* interstitial vanadium inside the layer in free-standing monolayer 2H-WS2: HSE (remark: the same atoms are lower as another defect; a hybrid suits the metal reservoir poorly; not checked against measurements) formation energy for charge state q = 0, with μ_V from body-centered cubic V 4.51 eV
* the gas-phase reaction TiH(OiPr)3 → Ti(OiPr)2 + iPrOH: r²SCAN-D4//PBE0-D3(BJ) (remark: not checked against measurements) ΔrH(298 K) 300.1 kJ mol⁻¹
* encounter complex of TaF5 and SiCl2 preceding the gas-phase insertion that yields Ta(SiCl2F)F4, singlet: PBE0-D3(BJ)//ωB97X-D3(BJ) (remark: not checked against measurements) enthalpy relative to the separated reactants at 298 K -64.9 kJ mol⁻¹
* bare W(110) surface, reaction Mo(CO)6 → Mo(CO)5* + CO* at a full inhibitor layer of bis(dimethylamino)dimethylsilane (bound by SiMe2(NMe2)2 → SiC4H12N* + C2H6N*; 1.3 per nm²), 1.48 nm² cell: r²SCAN+rVV10 (remark: other bonds change too; the inhibitors move aside, over an unknown barrier) reacting Mo-C distance at the transition state 3.15 angstrom, reacting Mo-W distance at the transition state 3.60 angstrom, reacting C-W distance at the transition state 2.20 angstrom